{"compound": "WC", "space_group": "P-6m2", "system": "randomly placed Mo atoms on W sites, 11.8 per 100 lattice sites, or 24% of the W sites, atoms at rest, averaged over directions", "method": "LDA + Kubo-Greenwood on PBEsol geometries", "remark": "the extrapolation to zero broadening is over 20% unsure; unreliable and perhaps mostly an artifact, as the method gives even the perfect crystal a sizable resistivity; spin-orbit coupling, which is left out, could raise it; functionals differ widely on it", "residual resistivity [μΩ cm]": 2.9, "residual resistivity per defect concentration [μΩ cm per % of sites]": 0.25}
{"compound": "Bi cluster with 3 atoms on Pt(111)", "system": "lowest total energy among the structures sampled, no cluster-surface reaction", "method": "DFT-PBEsol", "remark": "the same calculation in r2SCAN+rVV10 missed its lab check; a larger cell may hold a lower, longer shape", "binding energy per atom against isolated adatoms (positive if bound) [eV]": -0.31, "energy to detach one atom as an isolated adatom [eV]": -0.54, "binding energy per atom against free atoms (positive if bound) [eV]": 4.48}
{"compound": "extra Be atom in organosilicate glass (SiCOH) with CH₂ as a quarter of its bridges", "system": "in charge state 0, mean value across supercells", "method": "r²SCAN+rVV10 on r²SCAN geometries", "remark": "not checked against measurements; the glass is a bond-switching model; charge or spin leaves the guest in some cells; a lower path may be missing", "barrier to migrate 10 Å from its lowest site [eV]": 2.91}
{"compound": "aqueous cleavage of the Si-O bond of SiH2(SiH3)-OH (a cluster model of silicon) by OH⁻", "system": "explicit solvation by 3 further H2O, 1 mol dm⁻³ etchant, by an associative mechanism", "method": "r²SCAN-D4/SMD//B3LYP-D4", "remark": "this method missed its lab check; the change with temperature is unreliable", "log10 of the Eyring rate per bond in s⁻¹ (80 °C, 1 mol/L of etchant)": 5.1}
{"compound": "a-In-Zn-O (cation ratio In:Zn = 2:1)", "system": "In atom (bonded to 5 O; 2.76 Å from the defect) at an O vacancy holding two H (charge 0; as two H on metals; the missing O was bonded to 4 In; nearest metals In at 1.9 Å, In at 2.1 Å, In at 2.4 Å, In at 2.6 Å and In at 3.4 Å)", "method": "DFT-r2SCAN", "remark": "not checked against measurements; a learned potential made the glass; with the core hole its sign may differ", "initial-state In 1s binding-energy shift (relative to its element's mean in the defect-free film) [eV]": 0.28, "initial-state In 1s binding-energy shift (relative to the same atom without the defect) [eV]": 0.07}
{"compound": "(101) face of alpha-cristobalite SiO₂ carrying 4.9 hydroxyls per square nanometre as single silanols", "system": "C atom (in C3H8O2V; bonded to 3 H and C; one of 2 alike) of the adsorbed product of the step O-VO(OiPr)2* → O-VHO(OiPr)* + Me2C=O (earlier: VO(OiPr)3 binds at O-H and loses OiPr as iPrOH), adsorbed at a surface density of 0.61 × 10¹⁴ per cm²", "method": "PBEsol ΔSCF on r²SCAN+rVV10 geometries", "remark": "its lab check passed, but had no case like this; the product may have lower forms", "core-level C 1s binding energy (from the vacuum level of the adsorbate-free surface, calibrated to one measured line) [eV]": 290.25}
{"compound": "amorphous In-Ga-Zn-O (In:Ga:Zn = 1:3:6)", "system": "Zn atom (neighbours O at 1.98, 2.00 and 2.05 Å; H at 1.62 Å; nearest metal Zn at 3.00 Å; 1.62 Å from the defect) at an O vacancy with one H 2.9 Å away (charge -1; as H on metal; the missing O was bonded to 1 Ga and 2 Zn; the metals nearest to the vacant site are Ga at 1.5 Å, Zn at 1.7 Å, Zn at 1.8 Å, Zn at 2.7 Å and Ga at 3.3 Å)", "method": "DFT-r2SCAN", "remark": "not checked against measurements; a learned potential made the glass; metals trap two of the electrons, and in HSE06 such forms are almost never as stable as charge +1; without the cell's charged background, about 0.2 eV higher per unit of positive charge; with the core hole its sign may differ", "initial-state Zn 1s binding-energy shift (relative to its element's mean in the defect-free film) [eV]": 0.26, "initial-state Zn 1s binding-energy shift (relative to the same atom without the defect) [eV]": -0.35}
{"compound": "bare In0.5Ga0.5As(110)", "system": "O atom (bonded to Ru, and to 2 In of the surface) of intact adsorbed RuO4, coverage 0.69 per nm²", "method": "r²SCAN ΔSCF on r²SCAN+rVV10 geometries", "remark": "its lab check passed, but had no case like this; the alloy is an ordered stand-in; a bond of the surface opens; less sure, as electrons probably drifted into a level that the hole pulls down", "core-level O 1s binding energy (from the vacuum level of the adsorbate-free surface, calibrated to one measured line) [eV]": 534.75}
{"compound": "A-type La₂O₃", "system": "N_O, spin magnetic moments of 0 and 1 μB in charge states +7 and +6, respectively, metastable in charge state +6", "method": "DFT-r2SCAN", "remark": "it has rearranged away from the named sites; one charge is never the lowest (negative U); an unsure charge correction; such energies were too low in their lab check", "vertical emission energy if radiative (electron capture at charge +7) [eV]": 0.34, "vertical photoionization energy (electron release from charge +6) [eV]": 2.37}
{"compound": "ferroelectric orthorhombic HfO₂", "system": "Si_Hf–Oᵢ center, charge -2, at a 3-fold site of O, C1 symmetry, local vibrational mode: the 3rd highest of 3 found about its light atoms", "method": "PBEsol at r²SCAN's lattice", "remark": "its lab check passed, but had no case like this; may lie within the host's longitudinal optical band", "harmonic wavenumber [cm-1]": 796}
{"compound": "Ge₄SeS₃", "space_group": "P-1", "system": "I_S, alloy with ordered site occupancy, 2i crystallographic site with 3 adjacent germanium atoms, 2.43 Å away on average", "method": "r²SCAN+rVV10", "distance from the I atom to its nearest neighbour, Ge (charge +1) [Å]": 2.79, "displacement of the I atom from the lattice site (charge +1) [Å]": 0.10}
{"compound": "4H-SiC", "space_group": "P6₃mc", "system": "Ge_Si–Ti_Si center, 4H polytype, charge 0, on the Si site with 4 C at 1.89 to 1.90 Å and the Si site with 4 C at 1.88 to 1.89 Å, atom: Ge with 4 C at 1.95 to 1.97 Å, part of the defect", "method": "DFT-r2SCAN", "Bader charge of Ge (ground state) [e]": 1.49}
{"compound": "bare (10-10) facet of hexagonal wurtzite ZnO", "system": "surface Zn atom (bonded to 3 O, and to N of the adsorbate; 0.3 Å above the adsorbate-free surface's top heavy atom) beside the adsorbed product of the step SiH2(NEt2)2 → SiH2(NEt2)* + NEt2*, adsorbed at a surface density of 0.75 × 10¹⁴ per cm²", "method": "r²SCAN ΔSCF on r²SCAN+rVV10 geometries", "remark": "its lab check passed, but had no case like this; its calibration, in a metal, may not carry over; the product may have lower forms", "core-level Zn 2p3/2 binding energy (from the vacuum level of the adsorbate-free surface, calibrated to one measured line) [eV]": 1027.02}
{"compound": "single W adatom on the Cu(111) surface alloy with 25 at.% Ni in the outermost layer", "method": "RPBE", "remark": "not checked against measurements; the added element's arrangement is assumed", "hopping diffusion barrier in the easiest direction [eV]": 0.706, "barrier for exchange with a surface atom [eV]": 0.770}
{"compound": "initially clean MgO(100) with 8.5 nm⁻² O exchanged for S", "system": "reaction O(surface) + 1/2 S2(g) → S(surface) + 1/2 O2(g), simulation cell with a 1.41 nm² cross-section parallel to the surface", "method": "RPBE//r²SCAN+rVV10", "remark": "not checked against measurements; a rebuilt layer, which a real surface needn't reach", "mean reaction energy (from zero up to this coverage) [eV]": 2.24}
{"compound": "free-standing rock-salt (Fm-3m) GaN(100) slab with 8 cation layers", "system": "2 by 2 cell, each surface having taken up 2 H₂O for every 36 Å²", "method": "PBEsol on r²SCAN+rVV10 geometries", "remark": "not checked against measurements", "energy of the crystal that it was cut from relative to the bulk wurtzite (P63mc) phase [meV per cation]": 873.2}